## Zn2Ti3Hf (space group P4mm)
DFT-r2SCAN results
remark: metallic, and in good metals electrons carry most of the heat
B/G: 1.95
longitudinal acoustic velocity: 5.23 km s⁻¹
transverse speed of sound: 2.88 km s⁻¹
mean sound velocity vm: 3.21 km s⁻¹
Debye temperature: 372 K
amorphous limit of the lattice thermal conductivity: 0.93 W/(m K)

## URe2 (space group Cmcm)
DFT-r2SCAN results
remark: metallic, and in good metals electrons carry most of the heat
B/G: 6.50
longitudinal acoustic velocity: 3.54 km s⁻¹
transverse speed of sound: 1.27 km s⁻¹
mean sound velocity vm: 1.44 km s⁻¹
Debye temperature: 163 K
amorphous limit of the lattice thermal conductivity: 0.49 W/(m K)

## C14H12F2MnO6 (space group P21/c)
r2SCAN+rVV10 results
B/G: 2.93
longitudinal acoustic velocity: 4.07 km s⁻¹
transverse speed of sound: 1.97 km s⁻¹
mean sound velocity vm: 2.21 km s⁻¹
Debye temperature: 311 K
amorphous limit of the lattice thermal conductivity: 0.99 W/(m K)

## Ga3Co2Sc (space group Cmcm)
DFT-r2SCAN results
remark: metallic, and in good metals electrons carry most of the heat
B/G: 2.14
longitudinal acoustic velocity: 5.14 km s⁻¹
transverse speed of sound: 2.76 km s⁻¹
mean sound velocity vm: 3.08 km s⁻¹
Debye temperature: 375 K
amorphous limit of the lattice thermal conductivity: 0.99 W/(m K)

## Pd2AuIn4 (space group R-3m)
DFT-r2SCAN results
remark: metallic, and in good metals electrons carry most of the heat
B/G: 6.41
longitudinal acoustic velocity: 3.35 km s⁻¹
transverse speed of sound: 1.21 km s⁻¹
mean sound velocity vm: 1.37 km s⁻¹
Debye temperature: 146 K
amorphous limit of the lattice thermal conductivity: 0.41 W/(m K)

## CaPd7As2 (space group I4/mmm)
DFT-r2SCAN results
remark: metallic, and in good metals electrons carry most of the heat
B/G: 3.59
longitudinal acoustic velocity: 4.40 km s⁻¹
transverse speed of sound: 1.98 km s⁻¹
mean sound velocity vm: 2.24 km s⁻¹
Debye temperature: 259 K
amorphous limit of the lattice thermal conductivity: 0.71 W/(m K)

## Heusler GaHfPd2
DFT-r2SCAN results
remark: metallic, and in good metals electrons carry most of the heat
B/G: 12.0
longitudinal acoustic velocity: 3.99 km s⁻¹
transverse speed of sound: 1.09 km s⁻¹
mean sound velocity vm: 1.25 km s⁻¹
Debye temperature: 147 K
amorphous limit of the lattice thermal conductivity: 0.54 W/(m K)

## InPt7Ge2 (space group I4/mmm)
DFT-r2SCAN results
remark: metallic, and in good metals electrons carry most of the heat
B/G: 3.62
longitudinal acoustic velocity: 4.16 km s⁻¹
transverse speed of sound: 1.87 km s⁻¹
mean sound velocity vm: 2.11 km s⁻¹
Debye temperature: 247 K
amorphous limit of the lattice thermal conductivity: 0.68 W/(m K)

## Sn3LaBa4O12 (space group Im-3m)
DFT-r2SCAN results
remark: metallic, and in good metals electrons carry most of the heat
B/G: 1.94
longitudinal acoustic velocity: 5.85 km s⁻¹
transverse speed of sound: 3.24 km s⁻¹
mean sound velocity vm: 3.61 km s⁻¹
Debye temperature: 430 K
amorphous limit of the lattice thermal conductivity: 1.1 W/(m K)

## Cu2HgSiTeS3 (space group Cm)
DFT-r2SCAN results
B/G: 2.57
longitudinal acoustic velocity: 4.30 km s⁻¹
transverse speed of sound: 2.17 km s⁻¹
mean sound velocity vm: 2.44 km s⁻¹
Debye temperature: 262 K
amorphous limit of the lattice thermal conductivity: 0.63 W/(m K)

## Al4Nb5 (space group P63/mcm)
DFT-r2SCAN results
remark: metallic, and in good metals electrons carry most of the heat
B/G: 2.08
longitudinal acoustic velocity: 6.44 km s⁻¹
transverse speed of sound: 3.48 km s⁻¹
mean sound velocity vm: 3.89 km s⁻¹
Debye temperature: 451 K
amorphous limit of the lattice thermal conductivity: 1.1 W/(m K)

## η-Ni2Ti4O
DFT-r2SCAN results
remark: metallic, and in good metals electrons carry most of the heat
B/G: 1.71
longitudinal acoustic velocity: 7.11 km s⁻¹
transverse speed of sound: 4.07 km s⁻¹
mean sound velocity vm: 4.52 km s⁻¹
Debye temperature: 575 K
amorphous limit of the lattice thermal conductivity: 1.5 W/(m K)

## Ce2SiO4Te (space group Pbcm)
r2SCAN+U results
B/G: 2.22
longitudinal acoustic velocity: 5.30 km s⁻¹
transverse speed of sound: 2.81 km s⁻¹
mean sound velocity vm: 3.14 km s⁻¹
Debye temperature: 367 K
amorphous limit of the lattice thermal conductivity: 0.94 W/(m K)

## VTaO4 (space group P21/c)
r2SCAN+U results
B/G: 2.09
longitudinal acoustic velocity: 7.11 km s⁻¹
transverse speed of sound: 3.84 km s⁻¹
mean sound velocity vm: 4.29 km s⁻¹
Debye temperature: 571 K
amorphous limit of the lattice thermal conductivity: 1.7 W/(m K)

## GaNi2Ge3 (space group C2221)
DFT-r2SCAN results
remark: metallic, and in good metals electrons carry most of the heat
B/G: 1.79
longitudinal acoustic velocity: 5.36 km s⁻¹
transverse speed of sound: 3.04 km s⁻¹
mean sound velocity vm: 3.38 km s⁻¹
Debye temperature: 412 K
amorphous limit of the lattice thermal conductivity: 1.1 W/(m K)

## CsB7O12H2 (space group C2/c)
DFT-r2SCAN results
B/G: 2.31
longitudinal acoustic velocity: 4.70 km s⁻¹
transverse speed of sound: 2.46 km s⁻¹
mean sound velocity vm: 2.76 km s⁻¹
Debye temperature: 361 K
amorphous limit of the lattice thermal conductivity: 1.0 W/(m K)